Computed values

Within WC, VPd2Pt (space group P4/mmm) (remark: doubtful: it includes the strain energy of another functional's geometry) is found to have a formation energy referenced to the Pm-3m phases of VPt3 and VPd3 of -17.65 meV/atom.
Within SCAN, V2Pd5Pt (space group I4/mmm) (remark: doubtful: it includes the strain energy of another functional's geometry) is found to have a formation energy referenced to the Pm-3m phases of VPt3 and VPd3 of -28.41 meV/atom.